| Formula | Case | Theory | Remark | Result |
|---|---|---|---|---|
| Al(100) + 12.6 Cl/nm² (adsorbed on the bare surface) | reaction 1/2 Cl2(g) → Cl(surface), 1.27 nm² cell | rev-vdW-DF2//r2SCAN+rVV10 | r2SCAN+rVV10 missed its lab check; a rebuilt layer, which a real surface needn't reach | mean ΔE_rxn from zero up to this coverage -2.23 eV; interval-averaged reaction energy (coverage from 9.4/nm² to the current coverage) -2.23 eV |
| alpha-Al₂O₃ | C_Al, charge 0, spin 1/2, about C3 symmetry, nucleus: O with 1 C at 1.40 Å and 3 Al at 1.95 to 2.19 Å, 1.4 Å from the atom with the most spin, mean of 3 alike | PBEsol on HSE06 geometries | - | ¹⁷O hyperfine coupling (A_xx + A_yy + A_zz)/3 -31.3 MHz; b(¹⁷O) in A∥ = a + 2b -11.5 MHz; eQV_zz/h at the ¹⁷O nucleus -8.72 MHz; local spin population from Voronoi analysis 0.066 electrons |